compound; system; method; enthalpy relative to the R32 structure [meV/atom]
ilmenite-type MgSnO3; under 5 GPa pressure; GGA-PBEsol; -12.95